First-principles data

BaPt2InSn [P21/m, No. 11] by DFT (r2SCAN) → spectral reflectance R(λ) at 450 nm 43 %, spectral reflectance R(λ) at 550 nm 64 %, spectral reflectance R(λ) at 633 nm 61 %, spectral reflectance R(λ) at 650 nm 62 %
ScFeCo2C [P4/mmm, No. 123] by DFT (r2SCAN) → average volume per atom 11.3 Å³/atom
Y6Te3SeS2 [C2/m] by r2SCAN+rVV10 → average atomic basin volume of yttrium from Bader analysis 16.5 Å^3, average atomic basin volume of tellurium from Bader analysis 39.2 Å^3, average atomic basin volume of selenium from Bader analysis 31.0 Å^3, average atomic basin volume of sulfur from Bader analysis 27.9 Å^3
Cu2HgSiSeS3 [Cm, No. 8] by r2SCAN shifted to the HSE06 gap → refractive index at 589 nm normal to the ab plane 2.94, index of refraction for b-polarized light (589 nm) 3.05, refractive index for 589 nm light polarised parallel to the a-axis 3.17
Y5Pt2Sb [I4/mcm, No. 140] by DFT (r2SCAN) → real part of the dielectric constant at a wavelength of 633 nm -2.8, absorptive part ε_2 of the complex permittivity for 633 nm light 13
LaMgCu [C2/m, No. 12] by DFT (r2SCAN) → free-carrier plasma frequency 3.23 eV, v_F,rms 3.68 ×10⁵ m/s, product of resistivity and mean free path 18.4 ×10⁻¹⁶ Ω m², minimum plasma frequency 2.35 eV, maximum plasma frequency 4.00 eV, product of bulk resistivity and mean free path (ρ_0λ) along the optimal axis 13.0 ×10⁻¹⁶ Ω m²
Ti2Zn5Ge [Pbam, No. 55] by DFT (r2SCAN) → free-carrier plasma energy without interband screening 3.90 eV, minimum unscreened plasma energy over polarizations 3.56 eV, position of the lowest plasmon resonance 15.37 eV, solar absorptance α_s (opaque) 47 %, light transmittance τ_v of a 10 nm layer 23 %, hyperbolic bandwidth 0.00 eV
RaMgBiH [P3m1, No. 156] by r2SCAN+rVV10 → E_hull 0.0 meV atom⁻¹, cohesive energy (E_coh) 2.85 eV per atom, volumetric mass density 6.83 g/cm3, formation energy with SOC -0.744 eV per atom
Cs4Ca3PuCl12 [Im-3m, No. 229] by r2SCAN+rVV10 → electron DOS effective mass 1.7 m0, N_c at room temperature 5.7e+19 cm^-3, energy offset of the next same-spin conduction band 0.00 eV, energy offset to the CBM of the other spin channel 0.13 eV, m_dh* 13 m0, N_v at room temperature 1.2e+21 cm^-3
Ba3MnU2S9 [P-3m1, No. 164] by r2SCAN+rVV10 → heat of formation -1.93 eV per atom
V(CO3)2 [P21/c, No. 14] by r2SCAN+U → band-gap shift per unit pressure -62.3 meV/GPa, calculated slope of E_g versus the natural logarithm of volume 1.00 eV, calculated dE_g^dir/d ln V 0.71 eV, volume dependence of the magnetic moment, ∂ln m/∂ln V 0.09, B 16.1 GPa
Rb6HgSe4 [P63mc, No. 186] by r2SCAN+rVV10 → E_hull 0.0 meV atom⁻¹, cohesive energy (E_coh) 2.68 eV per atom, volumetric mass density 4.23 g/cm3, formation energy with SOC -1.181 eV per atom; vs experimental value: density 4.19 g/cm³ (hexagonal, directly measured density)
LaPTe [P21/m, No. 11] by r2SCAN+rVV10 → spectral reflectance R(λ) at 450 nm 37 %, spectral reflectance R(λ) at 550 nm 36 %, spectral reflectance R(λ) at 633 nm 33 %, spectral reflectance R(λ) at 650 nm 33 %
C22H30N4O2 [P-1, No. 2] by r2SCAN+rVV10 → E_hull 157 meV atom⁻¹, cohesive energy (E_coh) 4.70 eV per atom, volumetric mass density 1.33 g/cm3
SrCaTc2O8 [I-4] by hybrid DFT (HSE06) → calculated E_gap 1.62 eV
Sr2Rh4GeSb3 [P-4m2, No. 115] by DFT (r2SCAN) → Sr-4d N(E_F) per eV per Sr atom 0.47, Rh-4d N(E_F) per eV per Rh atom 0.72, Ge-4s N(E_F) per eV per Ge atom 0.036, Ge-4p N(E_F) per eV per Ge atom 0.45, Sb-5s N(E_F) per eV per Sb atom 0.033, Sb-5p N(E_F) per eV per Sb atom 0.44
Sb3TeCl7 [Cm, No. 8] by r2SCAN+rVV10 → nearest-neighbour bond length d(Sb–Cl) 2.42 Å, nearest-neighbour bond length d(Sb–Te) 2.83 Å
gamma TiAl by DFT (r2SCAN) → free-carrier plasma energy without interband screening 4.23 eV, minimum unscreened plasma energy over polarizations 3.69 eV, position of the lowest plasmon resonance 17.10 eV, solar absorptance α_s (opaque) 43 %, light transmittance τ_v of a 10 nm layer 26 %, hyperbolic bandwidth 0.00 eV
Co2Ta2O7 [C2/m] by r2SCAN+U → unsigned on-site spin magnetic moment (Co, w/ SOC) 2.59 μ_B
CoPaI6 [P-31m, No. 162] by hybrid DFT (HSE06) → max. abs. magnetic moment per Co atom (within atomic spheres) 2.10 μ_B, max. abs. magnetic moment per Pa atom (within atomic spheres) 0.17 μ_B
Zr2RuPdBi2 [I-42d] by r2SCAN shifted to the HSE06 gap → calculated E_onset − E_g 0.48 eV, photon energy at which the direct absorption coefficient reaches 10 μm⁻¹ 1.74 eV, absorption coefficient at 589 nm from direct transitions 33 per μm, ideal solar cell efficiency for a 0.5 μm thick absorber with direct absorption only 19.8 %
K4LaNp3S8 [R-3m, No. 166] by r2SCAN+rVV10 → energy separation between the spin-up and spin-down valence band maxima 2.17 eV, spin splitting between the conduction band edges 0.41 eV
PaNpO6 [I4/mmm] by r2SCAN shifted to the HSE06 gap → refractive index n (λ → ∞) 2.06, high-frequency dielectric constant 4.23, refractive index n (λ = 589 nm) 2.14, optical birefringence (λ → ∞) 0.049, optical anisotropy Δn (589 nm) 0.055, photon energy at which the direct absorption coefficient reaches 1 μm⁻¹ 3.87 eV
K2U2TiS6 [C2/m, No. 12] by hybrid DFT (HSE06) → calculated E_gap 0.59 eV
Sr2SbH [P4/nmm, No. 129] by r2SCAN+rVV10 → electron DOS effective mass 0.85 m0, N_c at room temperature 2e+19 cm^-3, energy offset of the second conduction band from the first 0.00 eV, effective mass (holes) 0.69 m0, m_dh* 2.1 m0, N_v at room temperature 7.4e+19 cm^-3
Fe3Ni4Pt [Pmma, No. 51] by DFT (r2SCAN) → number of 3d electrons per iron atom in filled states 6.6, barycentre of the filled part of the Fe 3d band referenced to the Fermi energy -3.17 eV, number of 3d electrons per nickel atom in filled states 8.8, barycentre of the filled part of the Ni 3d band referenced to the Fermi energy -2.22 eV, number of 5d electrons per platinum atom in filled states 9.0, barycentre of the filled part of the Pt 5d band referenced to the Fermi energy -4.27 eV
CsCrO3F [Cc, No. 9] by DFT (r2SCAN) → average volume per atom 19.5 Å³/atom
Nd11Ni4In9 [Cmmm, No. 65] by DFT (r2SCAN) → DOS at the Fermi level 0.57 per eV per atom
MgTiCu4Zn2 [P4/mmm] by DFT (r2SCAN) → Mg-site V_zz 0.16 ×10²¹ V/m², asymmetry parameter η of the Mg EFG tensor 0.00, Mg quadrupolar coupling constant C_Q (absolute value) 0.775 MHz, highest ν_NQR(Mg) 0.233 MHz, Ti-site V_zz -1.16 ×10²¹ V/m², asymmetry parameter η of the Ti EFG tensor 0.00
CaCuF4 [I41/a, No. 88] by DFT (r2SCAN) → heat of formation -2.98 eV per atom
CsLiTlBr3 [P21/m] by r2SCAN+rVV10 → nearest-neighbour bond length d(Li–Br) 2.46 Å, nearest-neighbour bond length d(Tl–Br) 3.12 Å, nearest-neighbour bond length d(Cs–Br) 3.53 Å
Sc5RuPt4 [P4/mmm, No. 123] by DFT (r2SCAN) → incompressibility 152 GPa